| Formula | Case | Method | Remark | Result |
|---|---|---|---|---|
| bilayer of H-WSeTe (Te-W-Se from the bottom) on H-WSeTe (Se-W-Te from the bottom) in AbA AbA stacking | registry given bottom first, anions in caps | rev-vdW-DF2 | not checked against measurements; sensitive to the choice of valence shells | total energy relative to the AbA BcB configuration 74.72 meV per unit cell; vertical distance between the nearest atomic planes of adjacent layers 4.182 Å |
| MoSSe bilayer in the midpoint stacking of AbA BcB and AbA CaC, layers S-Mo-Se (lower) and Se-Mo-S (upper) counted from the bottom | under +4% biaxial strain, stacking listed bottom to top, anions in uppercase | HSE06-D3(BJ) on r2SCAN+rVV10 geometries | not checked against measurements; sensitive to the layer spacing, which this method didn't relax | total energy relative to the AbA BcB configuration 29.47 meV per unit cell |